Q: What does HSEsol give for neutral antisite Ag on the Sc sublattice (Ag$_{Sc}$) in ScAgO$_2$ (P6$_3$/mmc, No. 194) (32 atoms/cell) (remark: doubtful)?
A: The net spin moment of the cell is 0.500 μB and the largest spin moment on one atom is 0.214 μB.

Q: What does DFT (r2SCAN) give for Ga incorporated on the Sn sublattice (Ga$_{Sn}$) in SnSiGe$_2$ (Pmn2$_1$, No. 31) (1 in every 8 substituted)?
A: The density of states within about 0.4 eV of the Fermi level is 0.093 states/eV per atom.

Q: What does PW91 give for a (100)-oriented surface of WCoSi (Pnma, No. 62) (film thickness 6.0 Å)?
A: The density of states within about 0.2 eV of the Fermi level is 0.715 states/eV per atom.

Q: What does PBE+D3(BJ) give for Ta$_3$NbSe$_8$ (P$\bar{6}$m2, No. 187)?
A: The lattice constant a is 3.425 Å and the lattice constant c is 24.47 Å.

Q: What does PET-OMat-S (machine-learned potential) give for Cu5Zn2 (C2/m)?
A: The lowest optical phonon at the zone centre (negative if imaginary) is 87.29 cm⁻¹.

Q: What does rev-vdW-DF2 give for an atomically thin sheet of carbon (R$\bar{3}$m, No. 166) (3 layers thick)?
A: The work function is 4.44 eV.
Experimentally, C (graphene) has a work function of 4.5 eV (monolayer, undoped).

Q: What does MS2 give for a (11$\bar{2}$0)-oriented surface of TiSiC$_2$ (P3m1, No. 156) (film thickness 9.7 Å) (remark: doubtful: it includes the strain energy of another functional's geometry)?
A: The surface energy is 2.02 J/m².

Q: What does DFT-PBE give for InGa$_3$N$_4$ (P$\bar{4}$3m, No. 215)?
A: The bulk modulus is 155 GPa.